## InGaNAs (#160), neutral N vacancy defect (v<sub>N</sub>), 28-atom supercell, -1% in-plane biaxial strain, (0001)-oriented in the ordered crystal's frame
PBE results
maximum host-atom displacement: 0.572 Å

## Ga<sub>3</sub>Te<sub>2</sub>Se, freestanding sheet
revPBE results
remark: doubtful
IP: 5.14 eV

## hexagonal YSi<sub>2</sub>, neutral C interstitial defect (C<sub>i</sub>), supercell size: 24 atoms
PW91 results
electronic DOS in a window of about ±0.4 eV centered on the Fermi energy: 0.463 states/eV per atom

## NbWS<sub>3</sub>Te (#156), neutral W vacancy defect (v<sub>W</sub>), pure-element reservoirs, 24-atom supercell
LDA results
remark: doubtful: it includes the strain energy of another functional's geometry
defect formation enthalpy ΔH<sub>f</sub>: 6.27 eV

## SnSi2Ge3 (P3m1)
PBEsol results
electronic DOS in a window of about ±0.4 eV centered on the Fermi energy: 0.092 states/eV per atom

## MgCoO2 (Pmn21)
PBE results
remark: not the ground state
unit-cell edge length a: 3.281 Å
b lattice parameter: 5.665 Å
c-axis length: 5.192 Å
density: 3.966 g cm⁻³
mean nearest-neighbor separation: 1.982 Å
minimum interatomic distance: 1.979 Å

## Pt2CuAl6 (P-3m1), (10-10) surface, 3.6 Å film
PBE results
calculated E<sub>g</sub>: 0.00 eV

## Bi3V3N8 (Pm), neutral V interstitial, 28-atom cell
AM05 results
total magnetic moment per cell: 0.962 μB
maximum local spin moment: 0.237 μB